First-principles data

Compound, Space group, System, Functional, Remark, Result
β-Ga2O3, C2/m, "Sn on Ga's site next to a vacancy of O, on the Ga site with 6 O neighbours at a mean 2.00 Å and the O site with 4 Ga neighbours at a mean 2.01 Å, net spin 1 μB at charge +2 and 0 μB at charge +1, in a metastable form at charge +2 and +1", HSE, one charge is never the lowest (negative U); the pair isn't bound at some charges, (+/2+) defect level above the top of the valence band 2.50 eV; (+/2+) defect level below the bottom of the conduction band 1.71 eV
Au_ad on free-standing ML 2H-WS2 at 2% tensile biaxial strain, -, -, HSE, the carrier is lower when delocalised; such values missed their lab check, (−/0) defect level above the top of the valence band 2.18 eV; (−/0) defect level below the bottom of the conduction band -0.30 eV; (0/-1) charge transition level relative to the vacuum level -3.85 eV
Mg3CdTe4, P-43m, "Si on Cd's site, an ordered alloy", G₀W₀@r²SCAN + r²SCAN+rVV10 relaxation energies, "spin-orbit coupling matters here, and is left out; the host's gap may be too narrow; not converged with the cell's size; not checked against measurements", (+/2+) defect level above the top of the valence band 1.46 eV; (0/+) defect level above the top of the valence band 1.70 eV
amorphous Hf2Si2O5N2 with one added Rh atom, -, "cell average, taking the minimum-energy configuration from each cell", r²SCAN+rVV10 on r²SCAN geometries, not checked against measurements; a learned potential made the glass; charge or spin leaves the guest in some cells, (2+/3+) defect level above the top of the valence band 0.85 eV
amorphous Si2N2O with one added Ir atom, -, "cell average, taking the minimum-energy configuration from each cell", HSE06 on r²SCAN geometries, not checked against measurements; a learned potential made the glass; the guest binds to a flaw of the glass in some cells; inside a band, (2+/3+) defect level above the top of the valence band -0.21 eV
rutile (titanium dioxide), -, "substitutional Au on the Ti site, total magnetization (μB): 0 for q = +1, 1 for q = 0", HISS, one charge is never the lowest (negative U); depends on the cell's size; a lower state was found; this method missed its lab check, (0/+) defect level above the top of the valence band 2.17 eV; (0/+) defect level below the bottom of the conduction band 1.98 eV
luzonite Ga0.75Al0.25As, -, "substitutional Bi on the Ga site, ordered phase of the alloy", G₀W₀@r²SCAN + r²SCAN relaxation energies, "spin-orbit coupling matters here, and is left out; not converged with the cell's size; not checked against measurements", (0/+) defect level above the top of the valence band 0.87 eV
α-quartz germania, "P3121, #152", "substitutional F on the O site neighboring substitutional F on the O site, energetically preferred configuration in each charge state", DD-r²SCAN, the pair may not be bound; its two charges lie on unlike sites or axes; not checked against measurements, (0/2+) defect level above the top of the valence band 4.38 eV; pressure coefficient of the energy separation from the VBM up to the (+2/0) level 30 meV/GPa; pressure coefficient of E_C − ε(+2/0) 18 meV/GPa
monoclinic hafnia, -, substitutional W on the Hf site, HSE, "spin-orbit coupling matters here, and is left out; less sure for a partly filled d or f shell; a charge may not be stable; the host's gap may be too narrow", (4−/3−) defect level above the top of the valence band 5.65 eV; (4−/3−) defect level below the bottom of the conduction band 0.07 eV
silicon-I, -, "substitutional Ge neighboring interstitial Fe, total magnetization (μB): 3 for q = +1, 2 for q = 0", HSE, the pair isn't bound at some charges, (0/+) defect level above the top of the valence band 0.78 eV; (0/+) defect level below the bottom of the conduction band 0.36 eV
substrate-free 1L 2H-MoS2 with one Re adatom, -, -, dielectric-dependent range-separated hybrid r²SCAN, the same atoms are lower as another defect; such values missed their lab check, (−/0) defect level above the top of the valence band 2.11 eV; (−/0) defect level below the bottom of the conduction band 0.65 eV; (0/-1) charge transition level relative to the vacuum level -4.55 eV
wurtzite zinc oxide, -, "substitutional N on the O site neighboring interstitial H, total magnetization (μB): 1 for q = +3, 0 for q = +2", HSE, one charge is never the lowest (negative U); the pair isn't bound at some charges, (2+/3+) defect level above the top of the valence band 0.30 eV; (2+/3+) defect level below the bottom of the conduction band 2.24 eV
cubic carbon, "Fd-3m, #227", "Mg–vacancy pair, total magnetization (μB): 3 for q = -1, 2 for q = -2", HISS, the spin is unsure; this method missed its lab check, (2−/−) defect level above the top of the valence band 3.52 eV; (2−/−) defect level below the bottom of the conduction band 2.50 eV
an extra Co atom in amorphous WO3, -, mean over cells' lowest sites, r²SCAN+rVV10 on r²SCAN geometries, not checked against measurements; a learned potential made the glass, (2+/3+) defect level above the top of the valence band 0.97 eV
Aurivillius-phase strontium bismuth tantalate, "Cmc21, #36", substitutional Ru on the Bi site, r²SCAN with HSE06 band edges, less sure for a partly filled d or f shell; an unsure finite-size correction; the carriers may be the host's own; a charge may not be stable; the host's gap is unsure, (4+/5+) defect level above the top of the valence band 0.60 eV; (4+/5+) defect level below the bottom of the conduction band 3.17 eV
zircon (ZrSiO4), -, substitutional Li on the Si site, HSE, the host's gap may be too narrow, (+/2+) defect level above the top of the valence band 1.37 eV; (+/2+) defect level below the bottom of the conduction band 5.09 eV; (0/+) defect level above the top of the valence band 1.80 eV; (0/+) defect level below the bottom of the conduction band 4.66 eV; (3−/0) defect level above the top of the valence band 2.21 eV; (3−/0) defect level below the bottom of the conduction band 4.25 eV